Relaxed structures from a DFT study of interstitial Ag at the Zn core of the 30° Shockley partial in ZnS (F-43m)

They can include metastable forms and reference structures, such as a clean host or a free molecule. Learned potentials proposed many of the starting structures, and made any amorphous part.

The defect in the dipole's cell (AgS288Zn288, charge -3), relaxed in r2SCAN:
577
Lattice="20.4859 -18.6917 0.9476 19.2474 18.6917 -1.1336 0 0 15.2456" pbc="T T T"
Zn 12.669 9.677 -0.453
Zn 25.901 9.76 -0.521
S 25.892 12.076 -0.478
S 21.549 5.833 -0.377
Zn 17.108 6.578 -0.37
Zn 23.743 6.62 -0.438
S 17.098 8.92 -0.394
S 23.709 8.952 -0.442
Zn 19.3 9.709 -0.392
S 12.698 12.02 -0.438
S 19.314 12.045 -0.362
Zn 14.907 12.803 -0.366
Zn 21.517 12.843 -0.393
S 21.554 15.175 -0.321
Zn 17.175 15.938 -0.271
Zn 12.99 0.324 -0.031
Zn 17.558 -2.731 0.083
Zn 24.204 -2.721 0.086
S 15.387 -3.523 0.166
S 28.76 -3.435 0.191
Zn 28.746 -5.789 0.292
S 13.264 -6.661 0.366
Zn 11.035 -2.738 0.394
Zn 8.855 -5.846 0.565
S 8.839 -3.545 0.648
Zn 31.001 -2.725 0.572
S 35.452 -3.553 0.671
Zn 4.516 -2.706 0.755
S 37.817 -0.416 0.801
S 4.591 -0.372 0.861
S 31.156 -0.398 0.888
Zn 2.428 0.413 0.933
Zn 35.641 0.379 0.881
Zn 9.139 0.305 0.968
S 35.759 2.714 1.029
Zn 4.836 3.522 1.103
S 9.326 2.674 1.223
Zn 31.401 3.549 1.156
S 31.435 5.874 1.205
S 29.204 2.865 1.288
Zn 7.125 6.605 1.253
S 11.56 5.76 1.41
Zn 27.019 6.682 1.365
S 27.002 8.998 1.377
Zn 24.81 12.868 1.438
Zn 11.574 3.374 1.459
Zn 24.916 3.511 1.533
S 18.237 5.821 1.54
S 24.845 5.848 1.465
Zn 13.767 6.543 1.492
Zn 20.434 6.603 1.527
S 13.778 8.896 1.459
S 20.409 8.939 1.511
Zn 15.983 9.683 1.511
Zn 22.608 9.732 1.468
S 16.01 12.025 1.539
S 22.609 12.062 1.504
S 27.127 -0.435 1.612
S 16.113 2.704 1.595
S 22.729 2.722 1.608
Zn 18.302 3.483 1.614
Zn 18.214 12.818 1.55
S 18.267 15.154 1.627
Zn 20.474 15.961 1.597
S 20.707 -0.399 1.801
Zn 16.306 0.369 1.803
Zn 22.887 0.391 1.769
S 14.159 -0.418 1.879
S 23.09 -15.94 2.043
S 18.682 -3.51 1.996
S 25.334 -3.505 2.014
Zn 20.871 -2.727 1.969
Zn 27.548 -2.696 2.039
Zn 18.702 -15.178 2.09
S 18.768 -12.843 2.147
S 25.379 -12.824 2.122
Zn 20.969 -12.054 2.113
S 20.988 -9.719 2.125
Zn 23.194 -8.94 2.126
S 23.181 -6.606 2.083
Zn 18.743 -5.837 2.088
Zn 25.391 -5.833 2.118
Zn 14.258 -2.737 2.068
Zn 14.386 -12.068 2.235
S 27.625 -9.731 2.188
Zn 16.576 -8.95 2.177
S 16.554 -6.626 2.152
S 29.85 -6.603 2.221
Zn 29.159 0.614 2.194
S 14.388 -9.746 2.264
Zn 29.84 -8.959 2.277
Zn 12.156 -5.881 2.279
S 12.123 -3.59 2.263
Zn 9.967 -8.95 2.407
Zn 32.074 -5.863 2.403
S 9.951 -6.639 2.453
S 32.119 -3.525 2.483
S 5.58 -3.504 2.647
Zn 7.796 -2.698 2.575
Zn 34.341 -2.745 2.573
S 34.48 -0.409 2.736
Zn 38.896 0.394 2.712
S 1.338 -0.392 2.835
S 7.838 -0.389 2.755
Zn 5.71 0.409 2.771
Zn 32.264 0.382 2.882
Zn 34.651 3.494 2.938
S 5.934 2.749 3.009
S 32.458 2.72 3.048
Zn 8.204 3.441 3.114
Zn 30.334 6.646 3.129
S 8.222 5.81 3.166
S 28.127 5.92 3.249
S 10.455 8.919 3.248
Zn 28.18 3.595 3.279
Zn 10.448 6.554 3.299
Zn 25.9 9.763 3.291
S 25.892 12.079 3.333
S 12.762 2.665 3.407
S 26.021 2.718 3.422
S 14.909 5.798 3.408
S 21.546 5.836 3.433
Zn 17.11 6.577 3.442
Zn 23.739 6.625 3.372
S 17.1 8.918 3.418
S 23.708 8.956 3.368
Zn 12.668 9.685 3.354
Zn 19.302 9.707 3.42
S 12.693 12.031 3.366
Zn 14.901 12.813 3.441
Zn 21.518 12.842 3.419
S 19.43 2.716 3.531
Zn 14.954 3.449 3.483
Zn 21.616 3.502 3.504
S 19.315 12.043 3.45
S 21.556 15.174 3.491
Zn 17.168 15.943 3.537
Zn 26.195 0.362 3.599
S 10.932 -0.546 3.702
S 17.426 -0.405 3.723
S 23.988 -0.394 3.685
Zn 19.592 0.385 3.689
Zn 12.991 0.324 3.783
S 21.998 -3.501 3.887
Zn 17.557 -2.732 3.895
Zn 24.203 -2.716 3.901
S 19.793 -15.96 3.988
Zn 21.999 -15.164 3.954
S 22.069 -12.825 4.015
Zn 24.284 -12.047 4.028
S 24.309 -9.704 4.035
Zn 19.878 -8.945 4.032
S 19.862 -6.613 3.997
S 26.533 -6.584 4.035
Zn 22.062 -5.831 3.983
S 15.386 -3.524 3.977
S 28.764 -3.413 3.995
S 15.473 -12.862 4.131
Zn 17.665 -12.067 4.059
S 17.682 -9.734 4.078
Zn 26.527 -8.932 4.086
Zn 15.436 -5.843 4.06
Zn 28.745 -5.767 4.104
Zn 13.279 -8.974 4.18
S 13.263 -6.663 4.177
Zn 11.036 -2.738 4.206
S 11.075 -9.724 4.299
Zn 8.856 -5.846 4.376
Zn 31.02 -2.728 4.406
S 8.84 -3.545 4.46
S 35.442 -3.541 4.474
Zn 29.3 0.603 4.496
Zn 4.517 -2.707 4.567
S 37.781 -0.408 4.597
S 4.594 -0.373 4.673
Zn 2.433 0.414 4.746
Zn 35.585 0.371 4.657
S 31.363 -0.464 4.843
Zn 9.14 0.305 4.78
S 35.746 2.709 4.829
Zn 4.838 3.522 4.915
S 9.326 2.674 5.034
Zn 31.421 3.56 4.985
S 31.444 5.886 5.021
Zn 7.125 6.603 5.064
S 29.248 2.867 5.187
S 11.56 5.761 5.222
Zn 27.023 6.677 5.161
S 27.003 8.995 5.183
Zn 11.574 3.375 5.27
Zn 24.912 3.515 5.31
S 24.844 5.851 5.268
Zn 13.766 6.545 5.301
Zn 20.436 6.602 5.341
S 13.777 8.899 5.267
S 20.41 8.937 5.324
Zn 15.981 9.686 5.319
Zn 22.61 9.73 5.282
S 16.008 12.028 5.344
S 22.609 12.06 5.317
Zn 24.811 12.867 5.252
S 16.116 2.704 5.409
S 22.724 2.725 5.41
Zn 18.306 3.481 5.43
S 18.239 5.82 5.354
Zn 18.212 12.82 5.358
S 18.265 15.157 5.432
Zn 20.472 15.963 5.405
S 27.356 -0.35 5.519
S 20.693 -0.4 5.606
Zn 16.311 0.369 5.619
Zn 22.865 0.394 5.56
S 14.163 -0.417 5.693
S 18.681 -3.51 5.808
S 25.363 -3.474 5.822
Zn 20.87 -2.727 5.78
S 23.093 -15.941 5.855
Zn 18.691 -15.181 5.896
S 25.38 -12.825 5.934
Zn 20.967 -12.053 5.923
S 20.991 -9.716 5.936
Zn 23.197 -8.932 5.937
S 23.192 -6.595 5.894
Zn 18.743 -5.836 5.9
Zn 25.402 -5.809 5.927
Zn 14.259 -2.737 5.88
Zn 27.576 -2.643 5.854
S 18.765 -12.844 5.957
Zn 14.392 -12.062 6.048
S 27.625 -9.734 5.999
Zn 16.578 -8.948 5.989
S 16.554 -6.624 5.964
S 29.849 -6.607 6.028
S 14.391 -9.741 6.076
Zn 29.838 -8.961 6.086
Zn 12.157 -5.881 6.091
S 12.124 -3.59 6.075
Zn 9.968 -8.951 6.219
Zn 32.076 -5.879 6.224
S 9.952 -6.64 6.265
S 32.126 -3.553 6.318
Zn 34.339 -2.755 6.391
Zn 7.796 -2.698 6.386
S 5.58 -3.505 6.46
Zn 38.883 0.393 6.506
S 1.33 -0.389 6.639
S 7.838 -0.39 6.567
S 34.552 -0.425 6.586
Zn 5.711 0.409 6.583
Zn 32.372 0.393 6.738
S 5.935 2.749 6.821
Zn 34.674 3.503 6.752
S 32.493 2.73 6.871
Zn 8.204 3.441 6.925
Zn 30.332 6.645 6.94
S 8.222 5.81 6.978
Zn 28.137 3.618 7.055
S 28.118 5.94 7.059
Zn 10.447 6.555 7.11
S 10.454 8.92 7.061
Zn 25.904 9.755 7.102
S 25.893 12.073 7.145
S 12.761 2.665 7.217
S 25.987 2.752 7.224
S 14.907 5.799 7.218
S 21.552 5.833 7.247
Zn 23.747 6.618 7.184
S 17.098 8.921 7.227
S 23.711 8.951 7.18
Zn 12.669 9.677 7.169
Zn 19.3 9.709 7.23
S 12.699 12.019 7.183
Zn 21.516 12.844 7.229
Zn 26.142 0.42 7.32
S 19.44 2.717 7.346
Zn 14.952 3.45 7.293
Zn 21.631 3.497 7.319
Zn 17.108 6.579 7.252
S 19.313 12.045 7.259
Zn 14.906 12.805 7.254
S 21.554 15.176 7.3
Zn 17.175 15.939 7.348
S 10.931 -0.547 7.513
S 17.437 -0.402 7.539
S 23.964 -0.39 7.466
Zn 19.608 0.385 7.511
Zn 12.989 0.324 7.592
S 22.003 -3.498 7.696
Zn 17.56 -2.729 7.707
Zn 24.21 -2.709 7.703
S 19.786 -15.961 7.794
Zn 21.994 -15.165 7.763
S 22.067 -12.826 7.825
Zn 24.282 -12.048 7.838
S 24.308 -9.705 7.846
Zn 19.881 -8.942 7.843
S 19.864 -6.611 7.807
S 26.532 -6.586 7.844
Zn 22.063 -5.828 7.792
S 15.389 -3.522 7.79
S 28.764 -3.43 7.804
S 15.482 -12.854 7.943
Zn 17.671 -12.062 7.871
S 17.685 -9.73 7.889
Zn 26.526 -8.933 7.894
Zn 15.438 -5.842 7.873
Zn 28.747 -5.778 7.912
Zn 13.28 -8.973 7.992
S 13.264 -6.662 7.989
Zn 11.035 -2.738 8.017
S 11.076 -9.723 8.111
Zn 8.855 -5.847 8.188
Zn 31 -2.689 8.201
S 35.453 -3.552 8.286
S 8.839 -3.546 8.271
Zn 4.515 -2.706 8.377
S 37.819 -0.415 8.416
S 4.59 -0.372 8.482
S 31.158 -0.385 8.543
Zn 35.642 0.377 8.484
Zn 9.139 0.304 8.591
Zn 2.427 0.414 8.552
S 35.76 2.713 8.647
Zn 4.836 3.522 8.726
S 9.326 2.673 8.846
Zn 31.402 3.544 8.783
S 31.439 5.875 8.831
S 29.211 2.874 8.924
Zn 7.125 6.605 8.875
S 11.56 5.76 9.033
Zn 27.029 6.673 8.982
S 27.005 8.993 9
Zn 11.574 3.374 9.082
Zn 24.924 3.514 9.146
S 24.849 5.85 9.089
Zn 13.767 6.542 9.114
Zn 20.434 6.604 9.148
S 13.779 8.895 9.081
S 20.409 8.94 9.133
Zn 15.983 9.683 9.132
Zn 22.609 9.732 9.09
S 22.608 12.062 9.126
Zn 24.81 12.868 9.059
S 27.152 -0.434 9.219
S 16.114 2.705 9.218
S 22.738 2.722 9.233
Zn 18.303 3.484 9.236
S 18.237 5.823 9.163
S 16.01 12.024 9.159
Zn 18.214 12.818 9.172
S 18.268 15.154 9.247
Zn 20.475 15.961 9.218
S 20.727 -0.394 9.426
Zn 16.306 0.37 9.426
Zn 22.916 0.39 9.389
S 14.159 -0.417 9.502
S 18.687 -3.506 9.62
S 25.339 -3.502 9.634
Zn 20.877 -2.722 9.59
Zn 27.553 -2.691 9.646
Zn 29.219 0.603 9.561
S 23.09 -15.94 9.664
Zn 18.701 -15.177 9.71
S 25.379 -12.824 9.745
Zn 20.969 -12.053 9.736
S 20.989 -9.717 9.748
Zn 23.195 -8.938 9.748
S 23.183 -6.603 9.705
Zn 18.746 -5.834 9.711
Zn 25.393 -5.829 9.737
Zn 14.259 -2.736 9.691
S 18.769 -12.842 9.769
S 27.626 -9.73 9.81
Zn 16.578 -8.948 9.8
S 16.557 -6.623 9.775
S 29.851 -6.601 9.842
Zn 14.387 -12.067 9.858
S 14.391 -9.744 9.887
Zn 29.839 -8.957 9.899
Zn 12.156 -5.881 9.902
S 12.123 -3.59 9.886
Zn 9.968 -8.951 10.03
Zn 32.077 -5.865 10.024
S 9.952 -6.639 10.077
S 32.128 -3.532 10.102
Zn 34.349 -2.753 10.194
Zn 7.795 -2.697 10.197
S 5.579 -3.504 10.269
Zn 38.9 0.394 10.328
S 7.837 -0.389 10.377
S 34.53 -0.422 10.363
Zn 5.709 0.409 10.393
S 1.341 -0.392 10.455
Zn 32.318 0.342 10.453
S 5.934 2.749 10.632
Zn 34.652 3.491 10.557
S 32.469 2.699 10.668
Zn 8.203 3.441 10.736
Zn 30.34 6.648 10.749
S 8.222 5.81 10.788
Zn 28.196 3.6 10.877
S 28.132 5.925 10.88
Zn 10.447 6.554 10.921
S 10.455 8.919 10.871
Zn 25.9 9.764 10.909
S 12.762 2.665 11.029
S 26.033 2.74 11.05
S 14.909 5.798 11.031
Zn 23.739 6.627 10.99
S 17.099 8.919 11.041
S 23.708 8.957 10.99
Zn 12.669 9.682 10.977
Zn 19.301 9.708 11.042
S 12.695 12.026 10.988
S 25.892 12.08 10.955
Zn 21.518 12.842 11.041
Zn 14.953 3.45 11.105
Zn 21.617 3.504 11.12
S 21.546 5.837 11.055
Zn 17.109 6.578 11.064
S 19.315 12.044 11.073
Zn 14.904 12.806 11.064
S 21.555 15.174 11.114
Zn 26.24 0.406 11.175
S 19.431 2.718 11.153
Zn 17.174 15.941 11.159
S 10.931 -0.546 11.324
S 17.429 -0.404 11.344
S 24.031 -0.382 11.314
Zn 19.595 0.386 11.306
Zn 12.99 0.325 11.405
S 22.007 -3.494 11.51
Zn 17.559 -2.73 11.516
Zn 24.212 -2.709 11.518
S 19.793 -15.96 11.608
Zn 22 -15.164 11.575
S 22.07 -12.824 11.638
S 19.865 -6.61 11.619
Zn 22.065 -5.826 11.604
S 15.388 -3.523 11.6
S 28.768 -3.405 11.617
Zn 17.667 -12.066 11.681
Zn 24.284 -12.046 11.65
S 17.684 -9.733 11.7
S 24.311 -9.703 11.658
Zn 19.88 -8.942 11.655
Zn 26.528 -8.93 11.707
S 26.535 -6.581 11.656
Zn 15.438 -5.842 11.683
Zn 28.747 -5.764 11.723
S 15.476 -12.863 11.753
Zn 13.281 -8.973 11.802
S 13.264 -6.661 11.8
Zn 11.035 -2.737 11.828
S 11.078 -9.723 11.923
Zn 29.359 0.61 11.864
Zn 8.855 -5.845 11.998
Zn 31.031 -2.734 12.015
S 8.839 -3.544 12.082
S 35.45 -3.549 12.096
Zn 4.516 -2.707 12.19
S 37.804 -0.412 12.221
S 4.593 -0.373 12.296
Zn 35.616 0.374 12.277
S 31.397 -0.467 12.442
Zn 9.139 0.305 12.402
Zn 2.432 0.414 12.369
S 35.751 2.71 12.452
Zn 4.837 3.522 12.538
Zn 31.443 3.55 12.598
S 31.447 5.876 12.642
S 9.325 2.674 12.657
Zn 7.125 6.603 12.686
S 29.257 2.862 12.821
S 11.56 5.761 12.845
Zn 27.016 6.689 12.775
S 27.001 9.004 12.805
Zn 11.573 3.375 12.893
Zn 24.903 3.521 12.931
S 24.842 5.855 12.891
Zn 13.766 6.544 12.925
S 13.777 8.898 12.891
S 20.409 8.938 12.946
Zn 15.982 9.685 12.943
Zn 22.609 9.731 12.904
S 22.609 12.061 12.939
Zn 24.81 12.868 12.873
S 16.115 2.704 13.031
S 22.722 2.727 13.03
S 18.238 5.821 12.976
Zn 20.435 6.603 12.962
S 16.008 12.026 12.97
Zn 18.213 12.819 12.982
Zn 20.473 15.962 13.029
Zn 18.305 3.482 13.05
S 18.266 15.156 13.058
S 20.694 -0.4 13.223
S 27.364 -0.355 13.176
Zn 16.309 0.369 13.239
Zn 22.864 0.396 13.166
S 14.162 -0.417 13.314
S 18.682 -3.51 13.43
S 25.363 -3.473 13.447
Zn 20.87 -2.727 13.401
S 23.092 -15.94 13.477
Zn 18.696 -15.18 13.518
Zn 20.969 -12.052 13.546
S 23.192 -6.594 13.517
Zn 18.743 -5.836 13.522
Zn 25.403 -5.811 13.549
Zn 14.259 -2.736 13.502
Zn 27.581 -2.672 13.484
S 18.767 -12.843 13.58
S 25.38 -12.825 13.556
S 20.992 -9.715 13.559
S 27.625 -9.733 13.622
Zn 16.579 -8.948 13.611
Zn 23.198 -8.931 13.559
S 16.555 -6.624 13.586
Zn 14.395 -12.064 13.668
S 14.391 -9.743 13.699
Zn 29.838 -8.961 13.709
S 29.849 -6.605 13.65
Zn 12.157 -5.88 13.713
S 12.124 -3.589 13.697
Zn 9.968 -8.948 13.84
Zn 32.078 -5.885 13.844
S 9.952 -6.637 13.887
S 32.132 -3.556 13.934
Zn 34.35 -2.769 14.012
Zn 7.795 -2.697 14.009
S 5.58 -3.504 14.082
Zn 38.888 0.393 14.137
S 7.837 -0.389 14.19
S 34.595 -0.44 14.207
Zn 5.71 0.409 14.206
S 1.333 -0.39 14.265
Zn 32.443 0.38 14.333
S 5.934 2.749 14.444
Zn 34.683 3.504 14.375
S 32.5 2.72 14.496
Zn 8.204 3.441 14.548
Ag 29.29 0.628 14.646
S 8.222 5.81 14.6
Zn 30.338 6.649 14.557
Zn 28.11 3.664 14.679
S 28.114 5.964 14.68
Zn 10.447 6.555 14.733
S 10.454 8.92 14.683
S 12.761 2.665 14.84
S 25.977 2.75 14.846
S 14.908 5.799 14.841
Zn 14.952 3.45 14.916
Zn 21.625 3.499 14.94
Zn 26.079 0.413 14.967
S 19.436 2.716 14.967
S 10.931 -0.546 15.135
S 23.928 -0.402 15.09
Zn 19.603 0.385 15.127
S 17.433 -0.403 15.159
S 21.997 -3.503 15.319
S 19.787 -15.961 15.419
Zn 21.995 -15.165 15.386
S 22.068 -12.826 15.449
S 19.861 -6.613 15.43
Zn 22.061 -5.833 15.415
Zn 17.672 -12.063 15.493
Zn 24.282 -12.049 15.461
S 17.684 -9.731 15.512
S 24.308 -9.706 15.468
Zn 19.88 -8.944 15.466
Zn 26.525 -8.935 15.518
S 26.53 -6.587 15.467
Zn 15.437 -5.842 15.495
S 15.481 -12.856 15.566
Zn 13.281 -8.972 15.613
S 11.076 -9.722 15.732
